DFT results

compound & case & method & remark & result \\
\hline
chlorinated (-111) face of monoclinic-phase HfO$_{2}$ with 2.3 singly coordinated and 6.9 bridging Cl ligands per nm² & reaction Ru(tmm)(CO)3 → Ru(tmm)(CO)2* + CO (Ru(tmm)(CO)3 = tricarbonyl(trimethylenemethane)ruthenium), 1.31 nm² cell, gas at 10 Pa & transition-state theory on rev-vdW-DF2//r²SCAN+rVV10 & not checked against measurements; includes the strain of a crowded layer & k$_{B}$ T² d ln k$_{des}$/dT for the gaseous product at 250 °C 0.10 eV; log10 of the rate coefficient for desorption of the gaseous product in s⁻¹ at 250 °C 12.9 \\
a-SiO$_{2}$ (4.1 OH/nm²) & HfCl4 adsorbed on a full inhibitor layer of (dimethylamino)dimethyl(octyl)silane (bound by SiMe2(nOct)(NMe2) + H* → SiC10H23* + C2H7N; 2.8 per nm²), less one molecule per cell,, 1.45 nm² cell, gas at 10 Pa & transition-state theory on ωB97M-V//r²SCAN+rVV10 & not checked against measurements; one patch of a glass that a learned potential made; the reference layer relaxed to a lower form; the slab has a lower form; with estimated vibrations & common logarithm of the fraction of sites occupied by the intact molecule at equilibrium at 250 °C, disregarding reactions -3.2 \\
clean (100)-oriented TiN surface & reaction [C4H9S]* + Ru(EtCp)(NC4H4) → EtCp* + [C4H9S]Ru(NC4H4) (Ru(EtCp)(NC4H4) = (ethylcyclopentadienyl)(pyrrolyl)ruthenium) at a full inhibitor layer of butanethiol (bound by BuSH → C4H9S* + ½ H2; 5.6 per nm²), 1.78 nm² cell, gas at 10 Pa & transition-state theory on r²SCAN+rVV10 & not checked against measurements; from a constrained structure, not a true saddle; its electronic state is in doubt; the final products' energy is unknown; the reference layer relaxed to a lower form; with estimated vibrations & log10 of the net rate per site in s⁻¹ at 150 °C, ignoring competing reactions -96.4; log10 of the net rate per site in s⁻¹ at 250 °C, ignoring competing reactions -78.2; log10 of the net rate per site in s⁻¹ at 350 °C, ignoring competing reactions -65.8 \\
β-Si3N4(0001) with 6.0 OH and 6.0 NH per nm², carrying the product of O-H* + Mo(C6H6)2 → O-Mo(C6H6)(C6H6·H)* & reaction Mo(C6H6)(C6H6·H)* + H2 → MoH(C6H6)(C6H6·H)* + H* (with that H on an atom that held the fragment), 1.50 nm² cell, gas at 10 Pa & transition-state theory on rev-vdW-DF2//r²SCAN+rVV10 & not checked against measurements; a by-product's leaving isn't counted; a higher saddle may lie on the way; a lower path may exist; a product has no bond to the surface, and might desorb; other bonds change too; the product can fall back, so it assumes a further step that takes 1 s; the slab has a lower form; with estimated vibrations & log10 of the net rate per site in s⁻¹ at 150 °C, ignoring competing reactions -7.6; log10 of the net rate per site in s⁻¹ at 250 °C, ignoring competing reactions -6.8; log10 of the net rate per site in s⁻¹ at 350 °C, ignoring competing reactions -7.4; log10 of the net rate per site in s⁻¹ at 450 °C, ignoring competing reactions -7.9 \\
a-Al$_{2}$O$_{3}$ (7.2 OH/nm²) & bis(acetylacetonato)dioxomolybdenum adsorbed on a full inhibitor layer of aniline (bound by aniline + OH* → C6H6N* + H2O; 4.5 per nm²), less one molecule per cell,, 1.11 nm² cell, gas at 10 Pa & transition-state theory on HSE06-D3(BJ)//r²SCAN+rVV10 & not checked against measurements; crowded by its periodic images; one patch of a glass that a learned potential made; the slab has a lower form; with estimated vibrations & common logarithm of the fraction of sites occupied by the intact molecule at equilibrium at 250 °C, disregarding reactions -6.4 \\
Ru(0001) with a (2×2) overlayer of 0.25 ML O in hcp hollow sites & MoCl5 adsorbed on a full inhibitor layer of aniline (bound by aniline → C6H6N* + ½ H2; 4.0 per nm²), less one molecule per cell,, 1.76 nm² cell & transition-state theory on optB88-vdW//r²SCAN+rVV10 & not checked against measurements; with estimated vibrations & activation energy for molecular desorption from the Arrhenius equation at 400 °C 3.00 eV; common logarithm of k$_{des}$ in s⁻¹ for the molecularly adsorbed species leaving intact at 250 °C -10.1; common logarithm of k$_{des}$ in s⁻¹ for the molecularly adsorbed species leaving intact at 400 °C -3.7; common logarithm of k$_{des}$ in s⁻¹ for the molecularly adsorbed species leaving intact at 550 °C 0.4 \\
clean (110) facet of W & reaction HfCp(NMe2)3 → C11H22HfN3* + H* (by C-H scission; HfCp(NMe2)3 = (cyclopentadienyl)tris(dimethylamido)hafnium) at a full inhibitor layer of ethanethiol (bound by EtSH → C2H5S* + ½ H2; 6.1 per nm²), 1.48 nm² cell, gas at 10 Pa & transition-state theory on optB88-vdW//r²SCAN+rVV10 & not checked against measurements; an unconfirmed saddle; with estimated vibrations & log10[k(250 °C)/s⁻¹] for the adsorbed precursor state reacting -19.8 \\
bare Cu(111) & reaction SiH3(NSi2H6) → SiH2(NSi2H6)* + H* at a full inhibitor layer of aniline (bound by aniline → C6H6N* + ½ H2; 5.4 per nm²), less one molecule per cell,, 1.48 nm² cell & r²SCAN+rVV10 & an unconfirmed saddle & Bader charge on the reacting Cu atom in the transition state -0.06 e; Bader charge on the reacting Si atom in the transition state 2.27 e; Bader charge on the reacting H atom in the transition state -0.32 e \\
Si(100) (2×1) reconstructed surface with every dimer atom capped by one Cl & Si3H8 adsorbed, 1.18 nm² cell & rev-vdW-DF2//r²SCAN+rVV10 & not checked against measurements & ΔE$_{ads}$ for the molecularly adsorbed state (negative = stable) -0.32 eV \\
Cu2O(100) with 5.6 bridging OH per nm² (a model of copper's native oxide), carrying the product of Ru(cymene)(chd) → C16H21Ru* + H* (by C-H scission, and then H2O leaves to the gas, taking the surface's OH with it) & reaction Ru(cymene)(C6H7)* + H2 → RuH(C6H7)(cymene·H)*, 1.43 nm² cell, gas at 10 Pa & transition-state theory on HSE06-D3(BJ)//r²SCAN+rVV10 & not checked against measurements; a lower path may exist; the precursor's own reaction is doubtful; with estimated vibrations & log10[k(250 °C)/s⁻¹] for the adsorbed precursor state reacting -4.2 \\
clean (110) facet of Mo & reaction Hf(MeCp)2Me2 → HfC12H13* + H* + CH3* + CH3* (in which further bonds part too; Hf(MeCp)2Me2 = dimethylbis(methylcyclopentadienyl)hafnium), 1.12 nm² cell & r²SCAN+rVV10 & this method missed its lab check on barriers; a higher saddle may lie on the way; crowded by its periodic images; other bonds change too & E$_{TS}$ relative to the separated reactants -2.49 eV; maximum barrier from a local minimum on the reaction path 0.25 eV \\
Ge(100)-(2×1), with one H on each dimer atom & RuO4 adsorbed, 1.28 nm² cell & r²SCAN+rVV10 & an electron probably moves on adsorption & closest O···Ge contact, O of the molecule to Ge of the surface 3.01 angstrom \\